First-principles data

SiH3CH3 adsorbed on a silicon-terminated TaSi2(10-12) slab precovered with 15.7 fluorine atoms per nm², supercell area of 1.53 nm² by rev-vdW-DF2 (remark: the surface itself rearranges; the layer rearranges into a lower form than its reference; the layer has a lower arrangement that the search missed; the search may have missed a lower arrangement of the layer; may include a further rebuilding of the surface) → shortest interfacial H–Ta bond, adsorbate H to surface Ta 2.04 Å, maximum C–H bond distance in the adsorbate 1.10 Å, length of the C–Si bond in the adsorbed state 1.86 Å, maximum Si–H bond distance in the adsorbate 1.61 Å